According to DFT (PBEsol), a Pb dopant on a Cu site in rhombohedral K$_5$CuSb$_2$ (R$\bar{3}$m, no. 166) (+1.2% biaxial strain in the (0001) plane (indexed on the ordered cell), 25% Pb doping) has a calculated largest spacing between adjacent energy levels near the Fermi level of 0.216 eV and a calculated electronic gap between occupied and empty levels of 0.195 eV.
According to r2SCAN meta-GGA, the (10$\bar{1}$0) face of trigonal Ta$_2$NbC$_3$ (P$\bar{3}$m1, no. 164) (slab thickness = 10.9 Å) has a DOS within ~0.2 eV of E$_F$ of 0.352 states/eV per atom.